## TiN (Fm-3m), uniaxial tension along [111] superimposed on a constant hydrostatic tensile stress of 2 GPa, other stress components relaxed, stress and strain relative to the hydrostatic state
DFT-r2SCAN results
remark: past the first instability in r2SCAN
d(Ti–N) of the most stretched bond at tensile strain ε = 45%: 2.436 Å
d(Ti–N) of the most stretched bond at tensile strain ε = 47.5%: 2.454 Å